Computed values

Within DD-PBE0 on HSE06 geometries, a defect pair of a phosphorus dopant on a carbon site and a magnesium dopant on a silicon site in 4H-SiC [P6<sub>3</sub>mc] (4H polytype, charge +2, spin 3/2, on the quasi-cubic site of C and the quasi-cubic site of Si, about C3v symmetry, nucleus: C with 3 Si at 1.85 to 1.89 Å and 1 Mg at 2.09 Å, with the most spin, mean of 3 alike) is found to have an A<sub>iso</sub>(¹³C) of 14.2 MHz, a dipolar part of the ¹³C hyperfine interaction, (A∥ − A<sub>iso</sub>)/2 of 15.9 MHz and a site spin magnetisation (Voronoi-cell integration) of 0.512 electrons.

Osmium at a substitutional site in C [Fd-3m] (charge -1, spin 1/2, about C3v symmetry, nucleus: C with 4 C at 1.50 to 1.56 Å and 1 Os at 2.49 Å, 2.49 Å from the atom with the most spin, mean of 3 alike) was studied in DD-PBE0 on HSE06 geometries, where its A<sub>iso</sub>(¹³C) equals -9.60 MHz, its dipolar part of the ¹³C hyperfine interaction, (A∥ − A<sub>iso</sub>)/2 equals -0.75 MHz and its site spin magnetisation (Voronoi-cell integration) equals 0.012 electrons.